Mg1 Pd1 Y1 (P-62m), (10-10) face by DFT (r2SCAN) => surface energy 1.1 J/m2
Al2 Te6 Zn3 (C2), gap: G0W0, wavelength: 532, height: 106 by r2SCAN with the gap of G₀W₀@r2SCAN, with independent particles => highest principal refractive index at 532 nm 2.92